Calculated properties

According to r²SCAN, orthorhombic Sr₂PtO₃ (Immm) has a volume per atom of 15 Å3/atom.
According to r²SCAN, tetragonal RbLiS (P4/nmm) has a modulus of rigidity (G) of 16 GPa and an E-modulus of 41 GPa.
According to r2SCAN+rVV10, Ca3TeO6 (P21/c) has a heat of formation of -2.7 eV/atom.
At the r2SCAN+U level, NaGdTiO4 (Pbcm) shows a net magnetic moment μ of 0.0 Bohr magnetons per atom.
At the r²SCAN level, the (210) surface of Heusler Cu2TiIn (Fm-3m) shows an E_vac − EF of 4.2 eV.
According to r²SCAN, eta2-CuAl has a volumetric mass density of 5.49 g cm⁻³, an energy above the convex hull of competing phases of -13 meV atom⁻¹, a cohesive energy per atom of 3.98 eV/atom and a DOS(EF) of 0.19 per eV per atom. When it is measured, the density is 5.31 g/cm³ (η).
According to r²SCAN, a (1 1 0)-oriented surface of tetragonal ZrZn₂Sn (P4/mmm) has an E_vac − EF of 4.0 eV.
At the r²SCAN level, Mn3Ga4Ge2 (C2) shows a modulus of rigidity (G) of 41 GPa and an E-modulus of 103 GPa.